Computed values

At the r2SCAN level, Be2CaAs2 in #164 shows a distance to the next valence band of 0.00 eV. According to r2SCAN, NpAuBaO6 in #5 has a distance to the next valence band of 0.02 eV. At the r2SCAN level, BaTiAs2O8 in #12 shows a distance to the next valence band of 0.01 eV. According to r2SCAN, PbAg2BaF8 in #82 has a distance to the next valence band of 0.05 eV. According to r2SCAN, K2Mg3H8 in C2/m has a distance to the next valence band of 0.22 eV. At the r2SCAN level, Nb6SrK2Cl18 in #148 shows a distance to the next valence band of 0.90 eV. At the r2SCAN level, Al2LiSbO6 in #146 shows a distance to the next valence band of 0.00 eV. At the r2SCAN level, RhF3 in Pnma shows a distance to the next valence band of 0.13 eV.